Simulation summary

r2SCAN+rVV10 gives rhombohedral CsIn2AcI6 (R3, #146) an occupation n_5f per Ac atom of 0.4, an occupied Ac 5f band center relative to the valence band maximum of -2.12 eV, an occupation n_5p per I atom of 5.3 and an occupied I 5p band center relative to the valence band maximum of -2.32 eV.
r2SCAN meta-GGA gives tetragonal V8Cr (I4/mmm, #139) an occupation n_3d per V atom of 4.0, an occupied V 3d band center relative to the Fermi level of -1.47 eV, an occupation n_3d per Cr atom of 5.3 and an occupied Cr 3d band center relative to the Fermi level of -1.55 eV.
r2SCAN+rVV10 predicts that tetragonal YCu2Sb2O4S2 (I4/mmm, #139) has an occupation n_5p per Sb atom of 1.5, an occupied Sb 5p band center relative to the Fermi level of -5.20 eV, an occupation n_2p per O atom of 5.0, an occupied O 2p band center relative to the Fermi level of -4.62 eV, an occupation n_3p per S atom of 4.9 and an occupied S 3p band center relative to the Fermi level of -3.55 eV.
r2SCAN+rVV10 predicts that monoclinic NiCoMnTe3 (P21/m, #11) has an occupation n_5s per Te atom of 1.9, an occupied Te 5s band center relative to the Fermi level of -11.65 eV, an occupation n_5p per Te atom of 4.4 and an occupied Te 5p band center relative to the Fermi level of -3.35 eV.
r2SCAN meta-GGA predicts that trigonal LaPdPt2Al2 (P-3m1, #164) has an occupation n_5d per Pt atom of 9.0, an occupied Pt 5d band center relative to the Fermi level of -3.79 eV, an occupation n_3p per Al atom of 2.1 and an occupied Al 3p band center relative to the Fermi level of -3.85 eV.
r2SCAN meta-GGA predicts that tetragonal Sr2IrZn3Ge4 (P-4m2, #115) has an occupation n_4p per Ge atom of 3.5 and an occupied Ge 4p band center relative to the Fermi level of -3.17 eV.
r2SCAN+rVV10 predicts that monoclinic K3DyAs2S8 (C2/c, #15) has an occupation n_3p per S atom of 4.7 and an occupied S 3p band center relative to the valence band maximum of -1.95 eV.
r2SCAN+rVV10 predicts that rhombohedral MgIn12Bi6 (R-3m, #166) has an occupation n_5s per In atom of 1.3, an occupied In 5s band center relative to the Fermi level of -4.71 eV, an occupation n_5p per In atom of 1.7, an occupation n_6s per Bi atom of 1.8, an occupied Bi 6s band center relative to the Fermi level of -10.68 eV and an occupation n_6p per Bi atom of 3.2.
r2SCAN meta-GGA gives tetragonal Ca8InN4 (I4/m, #87) an occupation n_5s per In atom of 1.6, an occupied In 5s band center relative to the Fermi level of -4.88 eV, an occupation n_5p per In atom of 3.2, an occupied In 5p band center relative to the Fermi level of -0.92 eV, an occupation n_2p per N atom of 4.9 and an occupied N 2p band center relative to the Fermi level of -2.25 eV.
r2SCAN meta-GGA predicts that orthorhombic Ti3GeO (Cmcm, #63) has an occupation n_3d per Ti atom of 2.9, an occupied Ti 3d band center relative to the Fermi level of -2.04 eV, an occupation n_4s per Ge atom of 1.4, an occupied Ge 4s band center relative to the Fermi level of -9.54 eV, an occupation n_4p per Ge atom of 3.2 and an occupied Ge 4p band center relative to the Fermi level of -3.45 eV.
r2SCAN meta-GGA predicts that hexagonal Nb2V3Al (P63/mmc, #194) has an occupation n_4d per Nb atom of 4.3, an occupied Nb 4d band center relative to the Fermi level of -1.61 eV, an occupation n_3d per V atom of 4.0, an occupied V 3d band center relative to the Fermi level of -1.37 eV, an occupation n_3p per Al atom of 2.4 and an occupied Al 3p band center relative to the Fermi level of -2.61 eV.
r2SCAN meta-GGA gives cubic Fr2TlScF6 (Fm-3m, #225) an occupation n_6s per Tl atom of 1.9, an occupied Tl 6s band center relative to the valence band maximum of -1.83 eV, an occupation n_6p per Tl atom of 0.5, an occupied Tl 6p band center relative to the valence band maximum of -3.68 eV, an occupation n_3d per Sc atom of 1.1 and an occupied Sc 3d band center relative to the valence band maximum of -3.08 eV.